Simulation summary

| crystal | symmetry | system | experiment | method | remark | result |
|---|---|---|---|---|---|---|
| iron disilicide | #123 | -1% strain applied along the [001] axis | - | r²SCAN | - | mean transverse normal strain 0.232 % |
| NaCrTiS4 | Cm | - | - | HSE06 | - | a-axis lattice constant 13.91 Å; lattice parameter b 3.492 Å; c lattice constant 5.934 Å; density 2.912 g/cc; mean nearest-neighbour (NN) spacing 2.451 Å; cell angle beta (conventional cell) 96.44 degrees |
| SnPbGe2Si8 | #1 | biaxial ε_∥ = +1.2%, (010) plane | - | PET-OMat-S (machine-learned potential) | - | strain energy per atom 2.753 meV per atom; average in-plane stress (σ_xx + σ_yy)/2 (tensile > 0) 1.590 GPa |
| AlB2-type HfB2 | P6/mmm | +1.5% biaxial strain in the (10-10) plane | - | HSE06 | without LO-TO splitting | maximum zone-center phonon frequency (no LO-TO splitting) 833 cm^-1 |
| NiPt2Fe | P4/mmm | - | - | EAM (force field) | - | V/N 13 Å³ per atom |
| Al7N2P4As | #160 | - | - | r²SCAN+D3(BJ)-ATM | - | E_f -0.7 eV/atom |
| R-niobium(V) oxide | - | +2% strain applied along the [010] axis | unstrained Nb2O5 (amorphous): band gap 3.4 eV | PBEsol | - | calculated band gap 2.1 eV |
| Li4IClBr2 | #82 | - | - | PET-OMat-S (machine-learned potential) | - | E_f -1.7 eV/atom |
| BeOsSn | #107 | - | - | HSE06 | - | V/N 14 Å³ per atom |
| Ta3Ti2W | #65 | - | - | PET-MAD-S 1.6 (machine-learned potential) | - | softest optical mode frequency at q = 0 (negative if unstable) 50.06 cm^-1 |
| NbMo7 | #123 | - | - | SCAN+rVV10 | - | V/N 16 Å³ per atom |
| Sr6AsN | #12 | -3% [100] uniaxial strain, lateral dimensions fixed | - | PBEsol | without LO-TO splitting | maximum zone-center phonon frequency (no LO-TO splitting) 305 cm^-1 |
| InBN2 | #115 | - | - | GW (G0W0 from PBEsol) | - | calculated minimum direct band gap 1.572 eV |
| ordered Ti0.5Hf0.5Si | #26 | constrained to the TiNbSi2 lattice | - | PBEsol | - | electronic density of states near the Fermi level (within about 0.2 eV) 0.244 states/eV per atom |
| Al3GaTiO8 | #8 | - | - | PBEsol | - | calculated band gap 2.6 eV |
| AlSiP | P3m1 | - | - | PBEsol | without LO-TO splitting | maximum zone-center phonon frequency (no LO-TO splitting) 492 cm^-1 |
| ordered AlAs0.8Sb0.2 | #119 | - | - | r²SCAN+D3(BJ)-ATM | - | calculated minimum direct band gap 1.531 eV |
| ordered HfS1.5Se0.5 | #6 | biaxially strained by -2.25% in the (100) plane, cell otherwise fixed | - | HSE06+D3 | - | softest optical mode frequency at q = 0 (negative if unstable) 60.78 cm^-1 |
| CuHg2AlSe3S | #8 | - | - | PET-OMAD-S (machine-learned potential) | - | incompressibility 61 GPa |
| niobium trialuminide | #166 | - | - | PBEsol | - | isotropic aggregate V_S 3.971 km/s; elastic-constant Debye temperature T_D 526.3 K |
| In3Al2N3P2 | Cm | - | - | HSE06 | - | hole conductivity effective mass (directional harmonic mean) 0.454 m_e |
| YZrCu | #129 | - | - | r²SCAN+D3(BJ) | - | E_f -0.1 eV/atom |
| Nb6WAl | #200 | - | - | PBEsol | - | V/N 17 Å³ per atom |
| Ba2SH2 | P-3m1 | - | - | SCAN+rVV10 | - | E_f -1.4 eV/atom |
| BiGa2Al3As6 | #156 | - | - | PET-OMat-S (machine-learned potential) | - | E_f -0.3 eV/atom |
| ZrCu4Al | #216 | - | - | PET-MAD-S 1.6 (machine-learned potential) | without LO-TO splitting | maximum zone-center phonon frequency (no LO-TO splitting) 336 cm^-1 |
| ScZr4Zn | Cmmm | on the lattice of ScZr4Mg | - | r²SCAN | - | mean nearest-neighbour (NN) spacing 3.094 Å; average distance from the Zn site to its 12 nearest neighbors 3.240 Å |
| RbK3SeSO6 | #156 | - | - | r²SCAN | - | maximum zone-centre phonon frequency ω_max of the modelled cell 962.7 cm^-1 |
| Cd3Ga2 | #164 | constrained to the Ag3Ga2 lattice | - | PBEsol | - | mean nearest-neighbour (NN) spacing 2.595 Å; mean first-shell distance at the Cd site 2.850 Å |
| Mo3B4 | #71 | - | - | PBEsol | without LO-TO splitting | maximum zone-center phonon frequency (no LO-TO splitting) 784 cm^-1 |
| Sc3HfSn2N2 | #156 | - | - | MACE-MPA-0 (machine-learned potential) | without LO-TO splitting | maximum zone-center phonon frequency (no LO-TO splitting) 427 cm^-1 |
| Rb4Li2BiSb | Amm2 | +1.5% uniaxial strain along [001] | - | HSE06 | - | calculated band gap 1.0 eV |